{"formula": "sodium barium strontium arsenide Na₂BaSrAs₂", "sg": "No. 115", "xc": "GGA-PBEsol", "remark": "doubtful", "average high-frequency dielectric constant": 6.797, "long-wavelength refractive index n_∞ averaged over polarisation directions": 2.607}
{"formula": "CsCaI3", "sg": "Cmcm", "xc": "SG4", "average high-frequency dielectric constant": 3.560, "long-wavelength refractive index n_∞ averaged over polarisation directions": 1.887}
{"formula": "AgCuCdSiS4", "sg": "I-4", "xc": "r²SCAN", "remark": "doubtful", "average high-frequency dielectric constant": 6.457, "long-wavelength refractive index n_∞ averaged over polarisation directions": 2.541}
{"formula": "potassium barium bismuth oxide KBa₂BiO₅", "sg": "No. 71", "case": "-2% (010) biaxial strain", "xc": "r²SCAN", "average high-frequency dielectric constant": 3.896, "long-wavelength refractive index n_∞ averaged over polarisation directions": 1.974}
{"formula": "BeMgCd₂S₂Se₂", "sg": "No. 6", "xc": "GGA-PBEsol", "average high-frequency dielectric constant": 5.891, "long-wavelength refractive index n_∞ averaged over polarisation directions": 2.427}
{"formula": "In₄BrCl₃", "sg": "No. 8", "xc": "GGA-PBEsol", "remark": "doubtful", "average high-frequency dielectric constant": 7.744, "long-wavelength refractive index n_∞ averaged over polarisation directions": 2.783}
{"formula": "cesium indium oxide CsInO₂", "sg": "No. 166", "xc": "GGA-PBEsol", "average high-frequency dielectric constant": 4.672, "long-wavelength refractive index n_∞ averaged over polarisation directions": 2.162, "birefringence (n_e − n_o)": -0.092}
{"formula": "CsGaC2S6", "sg": "R-3", "xc": "GGA-PBEsol", "remark": "doubtful", "average high-frequency dielectric constant": 6.182, "long-wavelength refractive index n_∞ averaged over polarisation directions": 2.486}
{"formula": "AuBO₂", "sg": "No. 9", "case": "lattice fixed to that of AgBO₂", "xc": "GGA-PBEsol", "remark": "doubtful", "average high-frequency dielectric constant": 4.838, "long-wavelength refractive index n_∞ averaged over polarisation directions": 2.200}
{"formula": "rubidium gold arsenide Rb₂AuAs", "sg": "No. 63", "xc": "AK13", "average high-frequency dielectric constant": 4.909, "long-wavelength refractive index n_∞ averaged over polarisation directions": 2.216}
{"formula": "aluminum gallium telluride Al₃GaTe₆", "sg": "No. 1", "xc": "GGA-PBEsol", "remark": "doubtful", "average high-frequency dielectric constant": 9.418, "long-wavelength refractive index n_∞ averaged over polarisation directions": 3.069}
{"formula": "In₅P₃S₃", "sg": "No. 25", "xc": "GGA-PBEsol", "remark": "doubtful", "average high-frequency dielectric constant": 8.350, "long-wavelength refractive index n_∞ averaged over polarisation directions": 2.890}
{"formula": "Zn₈SeTe₇", "sg": "No. 111", "xc": "GGA-PBEsol", "remark": "doubtful", "average high-frequency dielectric constant": 8.926, "κ_l,avg (300 K) [W m⁻¹ K⁻¹]": 13.12, "κ_lat ⊥ c at 300 K [W m⁻¹ K⁻¹]": 13.26, "lattice thermal conductivity κ_L along c at 300 K [W m⁻¹ K⁻¹]": 12.82, "direction-averaged lattice contribution to the thermal conductivity at 300 K with every element isotopically pure [W m⁻¹ K⁻¹]": 13.50, "long-wavelength refractive index n_∞ averaged over polarisation directions": 2.988}
{"formula": "calcium bromide CaBr₄", "sg": "No. 2", "xc": "r²SCAN", "average high-frequency dielectric constant": 4.348, "long-wavelength refractive index n_∞ averaged over polarisation directions": 2.085}
{"formula": "Ca3PF3", "sg": "P21/m", "xc": "GGA-PBEsol", "remark": "doubtful", "average high-frequency dielectric constant": 4.077, "long-wavelength refractive index n_∞ averaged over polarisation directions": 2.019}
{"formula": "B6Sb5P", "sg": "P31m", "case": "+1.5% shear strain between [11-20] and [0001]", "xc": "r²SCAN", "remark": "doubtful", "average high-frequency dielectric constant": 10.55, "long-wavelength refractive index n_∞ averaged over polarisation directions": 3.249}